First-principles data

Sc4ZrN2 (#12) was studied in DFT (r2SCAN) (remark: the magnetic order is undecided), where its net moment equals 0.00 μB/atom.
Within r²SCAN+U, Ni2PtO4 (#17) is found to have a volume of 10.9 Å³/atom.